Computed values

Q: What does MACE-MPA-0 (machine-learned potential) give for Ba1 N2 Nb1 O8 in P3̄m1?
A: The ΔH_f is -1.22 eV/atom.

Q: What does DFT (r2SCAN) give for Al1 Co3 Fe2 in C2/m (remark: doubtful: it includes the strain energy of another functional's geometry)?
A: The ΔH_f is -0.22 eV/atom.

Task: estimate the TPSS result for Al5 Ir2 Ta1 in I4/mmm (remark: doubtful: it includes the strain energy of another functional's geometry).
Answer: ΔH_f -0.59 eV/atom

Task: estimate the PET-MAD-S 1.6 (machine-learned potential) result for Pt7 Ta1 in Fm3̄m.
Answer: ΔH_f -0.37 eV/atom

Q: What does DFT-PBEsol give for Co1 Ni4 W3 in P4/mmm?
A: The ΔH_f is 0.07 eV/atom.

Q: What does TM give for Ba1 Ge1 O6 Os1 in P3̄1m (remark: doubtful: it includes the strain energy of another functional's geometry)?
A: The ΔH_f is -1.61 eV/atom.

Q: What does TM give for As1 Ga1 Na1 in C2/m (remark: doubtful: it includes the strain energy of another functional's geometry)?
A: The ΔH_f is -0.37 eV/atom.

Task: estimate the DFT (r2SCAN) result for In4 Mg1 S3 in P2/c.
Answer: ΔH_f -0.40 eV/atom

Q: What does DFT (r2SCAN) give for P2 Pt5 Y2 in P4/mmm?
A: The ΔH_f is -1.08 eV/atom.

Q: What does DFT (LDA) give for Ag1 H4 N1 S4 W1 in I4̄?
A: The ΔH_f is -0.52 eV/atom.

Task: estimate the DFT (LDA) result for Na2SiN2 in C2/m (remark: doubtful: it includes the strain energy of another functional's geometry).
Answer: ΔH_f -0.25 eV/atom

Task: estimate the DFT (LDA) result for Ba1 C1 F1 in C2/m (remark: doubtful: it includes the strain energy of another functional's geometry).
Answer: ΔH_f -1.92 eV/atom